{"formula": "TaSi", "sg": "P213", "xc": "PET-OMAD-S (machine-learned potential)", "shear modulus (Hill average) [GPa]": 89.31, "Young's modulus (Hill average) [GPa]": 231.2, "elastic constant C11 [GPa]": 356.1, "elastic constant C12 [GPa]": 103.1, "elastic constant C44 [GPa]": 70.55, "Poisson's ratio (Hill average)": 0.294}
{"formula": "MgHgZnCdTe4", "sg": "Cm", "case": "-1% biaxial strain in the (010) plane", "xc": "r2SCAN", "lowest optical phonon at the zone centre (negative if imaginary) [cm⁻¹]": 23.37}
{"formula": "Fe2Ga2Ge", "sg": "P-3m1", "xc": "TM", "remark": "not the ground state", "volume [Å³/atom]": 14}
{"formula": "α-AgGaO2", "sg": "R-3m", "case": "-1% biaxial strain in the (0001) plane", "xc": "PET-OMAD-S (machine-learned potential)", "energy relative to the unstrained cell [meV/atom]": 2.242, "mean in-plane stress, positive in tension [GPa]": -3.055}
{"formula": "ZrTaC", "sg": "R3m", "xc": "HSE06", "calculated band gap [eV]": 0.0}
{"formula": "rhombohedral LaGaO3", "sg": "R-3c", "experiment": "LaGaO3 (orthorhombic perovskite, Pnma): band gap = 4.4 eV", "xc": "r2SCAN", "calculated band gap [eV]": 4.4}
{"formula": "K2NaSbO4", "sg": "I-4", "xc": "PBEsol", "lowest optical phonon at the zone centre (negative if imaginary) [cm⁻¹]": 36.21, "mean electronic relative permittivity": 2.792, "long-wavelength refractive index (mean over directions)": 1.671, "birefringence (extraordinary less ordinary index)": -0.007}
{"formula": "Hf2Se", "sg": "P63/mmc", "xc": "r2SCAN", "resistivity times mean free path, ρλ (along c) [10⁻¹⁶ Ω m²]": 56.84}